With DFT-r2SCAN, we obtain for NaLiBa2F6 [Fm-3m] a calculated band gap E_g of 7.13 eV.
With DFT-HSE06, we obtain for AgCuSe [P2₁2₁2₁] a calculated band gap E_g of 0.72 eV.
Calculations on Si₃As₂P [P2/m] with DFT-r2SCAN yield a calculated band gap E_g of 1.59 eV.
With HSEsol, we obtain for Fr₂NaSbCl₆ [P6₃mc] a calculated band gap E_g of 4.03 eV.
Calculations on Li₂WS₄ [I4̄2m] with DFT-r2SCAN yield a calculated band gap E_g of 2.06 eV.
Calculations on ZrI₂ [R3m] with DFT-HSE06 yield a calculated band gap E_g of 0.91 eV. Experiment gives ZrI2 (α (β-MoTe2 type), P21/m) a band gap of 0.1 eV (approximate, electrical).
Calculations on Na₃As [Fm3̄m] with DD-RSH-CAM with spin-orbit coupling yield a calculated band gap E_g of 1.05 eV.
Calculations on LaAuO₃ [Pbcm] with DD-r2SCANH with spin-orbit coupling yield a calculated band gap E_g of 3.88 eV.